First-principles data

r2SCAN predicts that Ba3CaGe2O8 in P-3m1 (remark: has imaginary modes) has a softest phonon mode frequency (negative if unstable) of -62 cm^-1, a largest phonon frequency in the Brillouin zone of 876 cm^-1 and a highest LO phonon frequency at Γ of 876 cm^-1.
r2SCAN predicts that bromopyromorphite (Pb5(PO4)3Br) (remark: has imaginary modes) has a softest phonon mode frequency (negative if unstable) of -46 cm^-1 and a largest phonon frequency in the Brillouin zone of 1089 cm^-1.